Task: estimate the PBEsol+DMFT result for S$_4$V$_5$ (#87).
Answer: largest long-lived d-shell local moment in the paramagnetic state 0.204 μB, largest instantaneous d-shell magnetic moment 1.840 μB and quasiparticle mass enhancement factor m*/m$_b$ 1.289

Q: What does PBEsol+DMFT give for BaVO3 (R-3m)?
A: The largest long-lived d-shell local moment in the paramagnetic state is 0.467 μB, the largest instantaneous d-shell magnetic moment is 1.597 μB and the quasiparticle mass enhancement factor m*/m$_b$ is 1.683.